Computed values

When O diffusion along the Σ7 (321)[-111] symmetric tilt grain boundary in bcc Mo is calculated with RPBE (remark: the same calculation in r2SCAN missed its lab check), the interstitial O migration energy along [-111] is 0.44 eV and the interstitial O migration energy along [1-45] is 2.35 eV.

When diffusion of O along the fcc Cu Σ5 (210)[001] symmetric tilt GB is calculated with RPBE (remark: the same calculation in r2SCAN missed its lab check), the interstitial O migration energy along [001] is 0.29 eV and the interstitial O migration energy along [1-20] is 0.61 eV.

When O diffusion along the Σ7 (21-30)[0001] symmetric tilt grain boundary in hcp Ru is calculated with DFT-PBEsol (remark: the same calculation in r2SCAN missed its lab check), the interstitial O migration energy along [0001] is 0.76 eV and the interstitial O migration energy along [4-510] is 2.52 eV.

When O diffusion along the coincidence interface of Cu(111) with Ru(0001) (domain matching at 13:12 surface unit cells, 16.1° twist, Ru carrying strains of -2.7% and -2.7%) is calculated with DFT-PBEsol (remark: the same calculation in r2SCAN missed its lab check; an idealized interface), the interstitial O migration energy along [-101] is 1.05 eV and the interstitial O migration energy along [1-21] is 1.05 eV.

When O diffusion along the coincidence interface of Ir(111) with N-terminated wurtzite AlN(000-1) (4:3 coincidence cell, rotation angle 30°, AlN strained by 1% and 1%) is calculated with DFT (r2SCAN) (remark: this method missed its lab check; an idealized interface; metastable, as the host can rebuild around the defect), the interstitial O migration energy along [-101] is 0.98 eV and the interstitial O migration energy along [1-21] is 0.98 eV.